Relaxed structures from a DFT study of the aqueous cleavage of the Si-O bond of Si(OH)3-OH by HF with H3PO4; 3 further explicit waters, its parts already together

They can include metastable forms and fragments. Learned potentials proposed many of the starting structures.

An intermediate (1 F, 14 H, 11 O, 1 P and 1 Si atoms, singlet), relaxed in B3LYP-D4 in a continuum of water:
28
pbc="F F F"
O -1.802 0.33 -2.728
Si -1.843 0.171 -1.074
O -0.159 -0.589 -1.248
O -2.301 -1.258 -0.328
O -1.169 1.357 -0.104
F -3.411 0.832 -0.949
O 2.373 0.812 1.643
P 1.635 -0.527 1.935
O 2.579 -1.284 2.963
O 0.378 -0.193 2.796
O 1.325 -1.342 0.724
O 1.413 2.176 -0.249
O 1.685 0.74 -2.65
O -1.65 -1.663 2.327
H -2.583 0.761 -3.102
H 0.489 -0.113 -1.839
H -3.255 -1.309 -0.169
H -1.8 2.018 0.219
H -1.835 -1.575 1.36
H 0.449 1.954 -0.186
H 3.439 -1.564 2.604
H 0.366 -0.876 -0.431
H 1.997 1.378 0.847
H 1.68 1.778 -1.105
H 1.41 1.167 -3.477
H -0.437 -0.804 2.631
H -1.447 -2.601 2.466
H 2.476 0.225 -2.876
